{"compound": "4H-silicon carbide", "system": "Ga-S pair (Ga_Si–S_C), 4H polytype, charge 0, spin 1/2, on the hexagonal site of C and the hexagonal site of Si, about C1 symmetry, nucleus: S with 3 Si at 2.16 to 2.19 Å and 1 Ga at 2.28 Å, part of the defect, 2.19 Å from the atom with the most spin", "method": "HSE06", "remark": "may not be the lowest state of this charge; the cell is far too small for this state; sensitive to the k-mesh; the isotropic part lacks core polarization", "isotropic hyperfine parameter a for ³³S [MHz]": 62.4, "dipolar part T of the ³³S hyperfine tensor (A∥ = A_iso + 2T) [MHz]": 1.59}
{"compound": "gaseous Y(OH)(OiPr)2", "system": "name: hydroxodiisopropoxoyttrium", "method": "ωB97X-D3(BJ)", "vibrational zero-point energy [eV]": 5.670}
{"compound": "wurtzite aluminum nitride", "system": "Be-vacancy pair (Be_Al–V_N), charge +1, spin 1/2, about Cs symmetry, nucleus: Al with 4 N at 1.88 to 1.91 Å, 3.11 Å from the atom with the most spin", "method": "DD-PBE0 on HSE06 geometries", "remark": "the isotropic part lacks core polarization", "²⁷Al Fermi contact coupling A_iso [MHz]": 6.74, "²⁷Al anisotropic hyperfine constant b (A∥ = a + 2b) [MHz]": 0.36}
{"compound": "bare ruthenium (0001) substrate", "system": "band of the C-H stretch of CH3 bonded to Ru and Si (the higher in wavenumber of 2 such; 2 modes per cell) at the reacting site after the step SiHMe3 → SiMe3* + H*, lateral cell size 1.0 nm²", "method": "PBEsol", "remark": "the product may have lower forms", "average bond length for the stretching mode [Å]": 1.103}
{"compound": "Sb substituting for Ta in amorphous Cu₅₀Ta₅₀", "system": "averaged over the different sites", "method": "r2SCAN", "remark": "this method missed its lab check; a learned potential made the glass; only 2 sites gave a value; sites were chosen for an easy hop of the host's atom", "E_a(vacancy hop) − E_a(Ta self-hop), from barrier difference minus vacancy binding [eV]": -0.37}
{"compound": "hydroxylated α-Al₂O₃(0001) with a bridging OH density of 15.3 nm⁻²", "system": "band of the antisymmetric Al-O stretch of OH bonded to two Al (one mode per cell) at the reacting site after the step Ru(chd)(CO)3 → Ru(chd)(CO)2* + CO (chd = 1,3-cyclohexadiene), lateral cell size 1.4 nm²", "method": "r2SCAN+rVV10", "remark": "not checked against measurements; the product may have lower forms; less sure, as it couples to atoms that were held", "per-cell infrared absorption intensity for light polarized normal to the surface [km/mol]": 14}
{"compound": "diamond-cubic germanium", "system": "Ga-vacancy complex (Ga_Ge–V_Ge), lowest-energy configuration for each charge state", "method": "r2SCAN", "remark": "the spin is unsure", "ΔV_rel (q = -1, E_F = E_V) [Å³]": -12.7, "V_rel (q = -1, E_F = CBM) [Å³]": -20.1, "dE_f/dε_∥ ((001) biaxial strain, tension positive, charge state -1, E_F = E_VBM) [meV/%]": 74, "lowest slope of formation energy vs. tensile strain among defect orientations, uniaxial stress along [110], charge -1, Fermi level at the valence band maximum [meV/%]": 24, "formation energy change per unit tensile strain under [110] uniaxial stress, highest value over orientations, q = -1, E_F at the valence band maximum [meV/%]": 48}
{"compound": "Rh(100) with adsorbed Al(CH₃)₂Cl", "method": "r2SCAN+rVV10//rev-vdW-DF2", "remark": "the same calculation in rev-vdW-DF2 missed its lab check; some starts fell apart, so it may be short-lived", "energy of adsorption (negative = exothermic) [eV]": -2.72, "formation energy w.r.t. Al(s) + CH₄(g) + HCl(g) + H₂(g) [eV]": -2.49}
{"compound": "amorphous In-Ga-Zn-O (In:Ga:Zn = 2:3:1)", "system": "O atom (bonded to 1 In and 3 Ga; 3.88 Å from the defect) at an O vacancy (charge 0; the missing O was bonded to 1 In and 2 Ga; nearest metals Ga at 1.6 Å, In at 1.7 Å, Ga at 2.2 Å, Zn at 2.9 Å and In at 3.1 Å)", "method": "LAK on r2SCAN geometries", "remark": "such values missed their lab check; a learned potential made the glass", "¹⁷O C_Q [MHz]": -1.71}
{"compound": "Hf₀.₅Zr₀.₅O₂/SiO₂/(001) Si heterostructure", "system": "O atom (bonded to 1 H at 0.97 Å, 1 Si at 1.69 Å and 1 Zr at 2.21 Å; bonded to the added H; 0.6 Å into the amorphous SiO2 from the SiO2/Hf0.5Zr0.5O2 interface nearest the channel's lower face) at interstitial H (charge +1; 1.2 Å into the amorphous SiO2 from the SiO2/Hf0.5Zr0.5O2 interface nearest the channel's lower face) in a stack", "method": "PBEsol ΔSCF on HSE06 geometries", "remark": "atoms' shifts narrowly missed their lab check; one small model of the interface; a final state kept from drawing electrons into an empty level", "shift in the oxygen 1s binding energy from its average in the interior of the amorphous SiO₂ on the channel's upper face in the structure without the defect [eV]": 1.67, "initial-state (ground-state) contribution to the O 1s CLS vs. the mean line in defect-free amorphous SiO₂ on the upper face of the channel [eV]": 1.65, "final-state contribution to the O 1s core-level shift, referenced to the mean line in the defect-free amorphous SiO₂ on the channel's upper face [eV]": 0.02}
{"compound": "amorphous In-Ga-O with In:Ga = 1:5", "system": "Ga atom (bonded to 4 O; to 5 O without the defect; 2.58 Å from the defect) at interstitial H (charge -1; as H on metal; nearest metals Ga at 1.5 Å, Ga at 2.6 Å, Ga at 2.7 Å, In at 2.8 Å and Ga at 3.1 Å)", "method": "r2SCAN", "remark": "not checked against measurements; a learned potential made the glass; usually not the lowest form at this charge; includes a lasting rearrangement of the glass; without the cell's charged background, about 0.2 eV higher per unit of positive charge; with the core hole its sign may differ", "initial-state gallium 1s core-electron binding energy minus its mean value in the film without defects [eV]": -0.22, "initial-state Ga 1s core-level binding energy shift relative to the same atom in the defect-free structure [eV]": 0.20}
{"compound": "alpha-gallium nitride", "system": "Cd-vacancy pair (Cd_Ga–V_Ga), N↑ − N↓ equivalent to 2 μB at q = -2 and 1 μB at q = -3", "method": "r2SCAN", "remark": "the pair isn't bound at some charges; from an extrapolated curve; such barriers missed their lab check, and real ones can be far lower", "classical thermal barrier for electron capture from the 1D configuration-coordinate model, starting charge state -2 [eV]": 0.03, "classical activation energy for hole capture at charge -3, from the CC diagram [eV]": 2.02}
{"compound": "a single Au adatom at a B step (with a triangular microfacet) of Ti(0001)", "method": "transition-state theory on r2SCAN+rVV10 with PBEsol's prefactor", "remark": "this method missed its lab check on barriers; the prefactor is assumed, and may be tenfold off", "per-path rate constant for interlayer exchange down the step at 25 °C [s⁻¹]": 2.1e+07, "per-path rate constant for interlayer exchange down the step at 100 °C [s⁻¹]": 2e+08, "per-path rate constant for interlayer exchange down the step at 250 °C [s⁻¹]": 2.6e+09, "per-path rate constant for interlayer exchange down the step at 400 °C [s⁻¹]": 1.1e+10}
{"compound": "amorphous In-Ga-Zn-O (In:Ga:Zn = 4:1:1)", "system": "O atom (bonded to 4 In; 3.92 Å from the defect) at an O vacancy holding one H (charge +1; as H on metal; the missing O was bonded to 3 In; nearest metals In at 2.1 Å, In at 2.2 Å, In at 2.9 Å, In at 3.7 Å and In at 3.7 Å)", "method": "r2SCAN", "remark": "not checked against measurements; a learned potential made the glass; without the cell's charged background, about 0.2 eV higher per unit of positive charge; with the core hole its sign may differ", "initial-state oxygen 1s core-electron binding energy minus its mean value in the film without defects [eV]": -0.27, "initial-state O 1s core-level binding energy shift relative to the same atom in the defect-free structure [eV]": 0.52}
{"compound": "amorphous In-Ga-Zn-O (In:Ga:Zn = 3:2:1)", "system": "Ga atom (bonded to 5 O; 2.96 Å from the defect) at interstitial H (charge -1; as a hydroxyl; nearest metals In at 2.6 Å, In at 2.6 Å, Ga at 2.7 Å, In at 2.7 Å and Ga at 3.0 Å)", "method": "LAK on r2SCAN geometries", "remark": "such values missed their lab check; a learned potential made the glass; it may ionize in a larger cell; metals trap two of the electrons, and in HSE06 such forms are almost never as stable as charge +1", "⁷¹Ga quadrupolar coupling constant C_Q [MHz]": -16.5}
{"compound": "Nb(110) + 13.0 I/nm² (adsorbed on the bare surface)", "system": "lateral cell area of 0.92 nm²", "method": "r2SCAN+rVV10", "remark": "a rebuilt layer, which a real surface needn't reach", "average Bader charge before modification on lifted surface Nb bonded to 5 added I [e]": -0.10, "mean q_Bader(Nb) after modification, lifted surface Nb bonded to 5 added I atoms [e]": 0.96, "avg. d(Nb–Nb) of intact backbonds before modification (lifted surface Nb bound to 5 added I) [Å]": 2.846, "⟨d_Nb–Nb⟩ of intact back bonds on the modified surface (lifted surface Nb bearing 5 added I) [Å]": 3.065}